Calculated properties

[transition-state theory on r²SCAN+rVV10] a-SiC:H with 42 at.% H (modeled as Si40C44H60), reaction Si-H + HBr → Si-Br + H2 of one molecule with one Si-H bond, single site chosen for low product energy, bond length: 1.49 Å, attacked Si coordination: 1 H + 3 C, leaving H coordination: 1 Si (remark: not checked against measurements; the glass is a bond-switching model; no tunnelling or back reaction): log₁₀ A (pre-exponential factor A in s⁻¹, with zero-point correction, 900 °C) = 13.1
[transition-state theory on r²SCAN+rVV10] amorphous Si36O75H6 cell representing SiO2 with one OH per six silicon atoms, reaction Si-OH + CH3OH → Si-OCH3 + H2O of one molecule with one Si-OH bond, attack at Si 4-fold coordinated by O, leaving O linked to 1 H and 1 Si with a 115° bond angle, one 1.62 Å bond chosen for low product energy (remark: not checked against measurements; the glass is a bond-switching model; no tunnelling or back reaction): log₁₀ A (pre-exponential factor A in s⁻¹, with zero-point correction, 900 °C) = 12.8
[transition-state theory on r²SCAN+rVV10] a-As2Se3, reaction As-Se + H2 → As-H + H-Se of one molecule with one As-Se bond, at one 2.46 Å bond picked as typical, with the attacked As bonded to 3 Se, and the leaving Se to 1 Se and 1 As at an angle of 108° to the bond (remark: not checked against measurements; a learned potential made the glass; other bonds change too; no tunnelling or back reaction): log₁₀ A (pre-exponential factor A in s⁻¹, with zero-point correction, 25 °C) = 13.1, log₁₀ k (k in s⁻¹, from the reactant complex, 400 °C) = 2.9, decadic logarithm of the rate in s⁻¹, normalised per bond, with the dissolved molecules in equilibrium with 1 bar of gas at 400 °C = -7.2, log₁₀ A (pre-exponential factor A in s⁻¹, with zero-point correction, 400 °C) = 12.7, log₁₀ k (k in s⁻¹, from the reactant complex, 900 °C) = 6.9, decadic logarithm of the rate in s⁻¹, normalised per bond, with the dissolved molecules in equilibrium with 1 bar of gas at 900 °C = -1.1
[transition-state theory on r²SCAN+rVV10] amorphous SiO2 of ordinary density, built by bond switching, reaction Si-O + H2 → Si-H + H-O of one molecule with one Si-O bond, at one 1.62 Å bond picked as typical, with the attacked Si bonded to 4 O, and the leaving O to 2 Si at an angle of 127° to the bond (remark: not checked against measurements; the glass is a bond-switching model; no tunnelling or back reaction): log₁₀ A (pre-exponential factor A in s⁻¹, with zero-point correction, 25 °C) = 10.5, log₁₀ k (k in s⁻¹, from the reactant complex, 400 °C) = -9.5, decadic logarithm of the rate in s⁻¹, normalised per bond, with the dissolved molecules in equilibrium with 1 bar of gas at 400 °C = -14.1, log₁₀ A (pre-exponential factor A in s⁻¹, with zero-point correction, 400 °C) = 10.5, log₁₀ k (k in s⁻¹, from the reactant complex, 900 °C) = -1.1, decadic logarithm of the rate in s⁻¹, normalised per bond, with the dissolved molecules in equilibrium with 1 bar of gas at 900 °C = -5.3
[transition-state theory on r²SCAN+rVV10] a-GeSe2, reaction Se-Se + H2S → Se-SH + H-Se of one molecule with one Se-Se bond, at one 2.36 Å bond picked as typical, with the attacked Se bonded to 1 Ge and 1 Se, and the leaving Se to 1 Se and 1 Ge at an angle of 101° to the bond (remark: not checked against measurements; a learned potential made the glass; other bonds change too; the highest of 2 saddles; a higher saddle may lie on the way; no tunnelling or back reaction): log₁₀ A (pre-exponential factor A in s⁻¹, with zero-point correction, 900 °C) = 12.2